DFT results

- single indium adatom at an A-type step, with its square microfacet, on Re(0001): transition-state theory on PBEsol with r²SCAN+rVV10's prefactor (remark: the same calculation in r2SCAN+rVV10 missed its lab check on barriers) hop frequency per pathway along the bottom of the step at 25 °C 5e+06 s⁻¹, hop frequency per pathway along the bottom of the step at 100 °C 7e+07 s⁻¹, hop frequency per pathway along the bottom of the step at 250 °C 1.4e+09 s⁻¹, hop frequency per pathway along the bottom of the step at 400 °C 7.4e+09 s⁻¹
- the reaction Hf(N(CH3)2)3Cp(g) + 1/2 Si2Cl6(g) → HfSi(s) + 4 C2H4(g) + 3 HCN(g) + 1/2 H2(g) + 3 HCl(g): rev-vdW-DF2 (remark: this method missed its lab check, putting depositions too far uphill) reaction energy from total electronic energies 10.50 eV, Δ_rG at 200 °C, p_i = 1 bar for every gas 3.12 eV, Δ_rG at 300 °C, p_i = 1 bar for every gas 1.78 eV, Δ_rG at 400 °C, p_i = 1 bar for every gas 0.44 eV